tetragonal intermetallic Ti3Au5 in P4/mmm, applied [001]–[100] shear of +2.25% / r2SCAN meta-GGA / magnetic moment per atom: 0.30 μ_B/atom
orthorhombic intermetallic Hf2FeIr3 in Cmmm / DFT (PBEsol) / magnetic moment per atom: 0.35 μ_B/atom